A15 IrTi3, Ti-site Pd, 1 out of 24 by r2SCAN-L -> mean density of states in a window of roughly ±0.4 eV centred on E_F 1.248 states/eV per atom
BHf2N [Cmcm, orthorhombic] by HSE06 -> mean density of states in a window of roughly ±0.4 eV centred on E_F 0.237 states/eV per atom
BMgPtRh2 [P4/mmm, tetragonal], B-site Ga, 1 out of 8 by vdW-DF3-opt2 -> mean density of states in a window of roughly ±0.4 eV centred on E_F 0.662 states/eV per atom
Ti5C3P2 [R-3m], O substituting for C (site 1 of 2), 1 in 12 by r2SCAN+D3(BJ)-ATM -> mean density of states in a window of roughly ±0.4 eV centred on E_F 0.373 states/eV per atom
LaRhSb2 [C2/m], Ni substituting for Rh, 1 in 8 by PBEsol -> mean density of states in a window of roughly ±0.4 eV centred on E_F 0.656 states/eV per atom
L12 FeNi3, Fe-site Mo, with 25% molybdenum by TM -> mean density of states in a window of roughly ±0.4 eV centred on E_F 0.909 states/eV per atom, spin polarisation near the Fermi level -45.58 %, total spin moment m_s of the cell 14.57 Bohr magnetons, max. atomic spin moment m_s 3.046 Bohr magnetons
AlHfPd6 [P4/mmm, tetragonal], Hf-site Ta, 1 out of 4 by HSE06 -> mean density of states in a window of roughly ±0.4 eV centred on E_F 0.188 states/eV per atom
Hf3Te [P1, triclinic], neutral Hf on the Te site, 32-atom supercell by HSE12s -> mean density of states in a window of roughly ±0.4 eV centred on E_F 0.548 states/eV per atom
Hf2Ti2N3 [P-1] by r²SCAN -> mean density of states in a window of roughly ±0.4 eV centred on E_F 0.415 states/eV per atom
D024 TiPt3 [P63/mmc], Mg substituting for Ti (site 2 of 2), 1 in 12 by optB88-vdW -> mean density of states in a window of roughly ±0.4 eV centred on E_F 0.512 states/eV per atom
Co2Ga3V [P4/mmm, tetragonal], neutral Co on the vanadium site, 24-atom supercell by r2SCAN+rVV10 (remark: doubtful) -> mean density of states in a window of roughly ±0.4 eV centred on E_F 0.529 states/eV per atom, spin polarisation near the Fermi level 10.70 %, total spin moment m_s of the cell 7.033 Bohr magnetons, max. atomic spin moment m_s 1.640 Bohr magnetons
Cu5GePt2 [Pbam, orthorhombic], neutral Ge vacancy defect, 32-atom supercell by HSE06 -> mean density of states in a window of roughly ±0.4 eV centred on E_F 0.229 states/eV per atom
F3Ti [Pm-3m, cubic], Ti-site Mn, 1 out of 8 by BLYP -> mean density of states in a window of roughly ±0.4 eV centred on E_F 0.425 states/eV per atom, spin polarisation near the Fermi level 93.05 %, total spin moment m_s of the cell 10.98 Bohr magnetons, max. atomic spin moment m_s 4.514 Bohr magnetons
Hf2MgPd9 [P4/mmm, tetragonal], Pd-site Li (site 2 of 4), 1 out of 18 by HISS -> mean density of states in a window of roughly ±0.4 eV centred on E_F 0.168 states/eV per atom
Co3GaHf3 [Cmcm, orthorhombic], neutral Co vacancy defect (9-fold site), 42-atom supercell by r²SCAN -> mean density of states in a window of roughly ±0.4 eV centred on E_F 0.786 states/eV per atom
AgLa2P4Pd3 [P-4m2, tetragonal] by optB86b-vdW -> mean density of states in a window of roughly ±0.4 eV centred on E_F 0.355 states/eV per atom
Co2Cu2In3Sb3 [P3m1, trigonal] by HISS -> mean density of states in a window of roughly ±0.4 eV centred on E_F 0.306 states/eV per atom
CuIn4MnSe8 [R3m, rhombohedral], neutral In vacancy defect (4-fold site), 28-atom supercell by PBEsol -> mean density of states in a window of roughly ±0.4 eV centred on E_F 0.473 states/eV per atom, spin polarisation near the Fermi level 15.79 %, total spin moment m_s of the cell 5.733 Bohr magnetons, max. atomic spin moment m_s 3.245 Bohr magnetons
sederholmite (NiSe) by PBEsol -> mean density of states in a window of roughly ±0.4 eV centred on E_F 0.679 states/eV per atom
C5Si2Ti2W [R3m, rhombohedral], C-site N (site 5 of 5), with 5% nitrogen by MN15-L (remark: doubtful: a reported test of magnetic order or of stability may not show what is said of it) -> mean density of states in a window of roughly ±0.4 eV centred on E_F 0.172 states/eV per atom
C2Mo3N3Ta2 [P3m1, trigonal], Mo-site Cr (site 1 of 3), 1 out of 12 by r²SCAN -> mean density of states in a window of roughly ±0.4 eV centred on E_F 0.231 states/eV per atom
MgScZr2 [Pmm2, orthorhombic], neutral Mg on the Sc site, 32-atom supercell by PBEsol -> mean density of states in a window of roughly ±0.4 eV centred on E_F 1.092 states/eV per atom
NbPt12Ti3 [P4/mmm, tetragonal], neutral Ti on the Pt site (site 2 of 5), 32-atom supercell by PBEsol -> mean density of states in a window of roughly ±0.4 eV centred on E_F 0.714 states/eV per atom
Ti2W2C3 [R3m], neutral C vacancy (next to 6 W), 28-atom cell by r2SCAN+D3(BJ)-ATM+SOC (remark: doubtful: the average over energy may be far from the value at the Fermi level itself, and can even change the other way) -> mean density of states in a window of roughly ±0.4 eV centred on E_F 0.368 states/eV per atom